| crystal | symmetry | case | theory | minimum Ta–Te interatomic distance in charge state +3 [Å] | tantalum displacement from the lattice site in the +3 charge state [Å] | minimum Ta–Te interatomic distance in charge state +1 [Å] | tantalum displacement from the lattice site in the +1 charge state [Å] | minimum Ta–Te interatomic distance in charge state 0 [Å] | tantalum displacement from the lattice site in the 0 charge state [Å] |
|---|---|---|---|---|---|---|---|---|---|
| Mg$_{3}$CdTe$_{4}$ | P-43m, No. 215 | cadmium-site tantalum, ordered alloy | HSE06 | 2.62 | 0.03 | 2.75 | 0.01 | 2.78 | 0.09 |